Simulation summary

zinc-blende GaAs in F-43m, Sn on Ga's site next to a vacancy of Ga, charge -1, spin 1/2, about C1 symmetry, nucleus: As with 4 Ga at 2.45 to 2.48 Å, 4.09 Å from the atom with the most spin by r2SCAN on HSE06 geometries (remark: probably depends on the cell's size; sensitive to the k-mesh; the isotropic part lacks core polarization; in a test radical the isotropic part was over 25% off the all-electron value) => A_iso(⁷⁵As) 21.1 MHz, axial component T of the As-75 hyperfine tensor (A∥ = a_iso + 2T) 18.0 MHz
hexagonal gallium(III) nitride, As(N)–As(N), charge +1, spin 1/2, about Cs symmetry, nucleus: As with 4 Ga at 2.28 to 2.34 Å, part of the defect and with the most spin, mean of 2 alike by DFT-HSE06 (remark: the isotropic part lacks core polarization; in a test radical the isotropic part was over 25% off the all-electron value) => A_iso(⁷⁵As) 140 MHz, axial component T of the As-75 hyperfine tensor (A∥ = a_iso + 2T) 115 MHz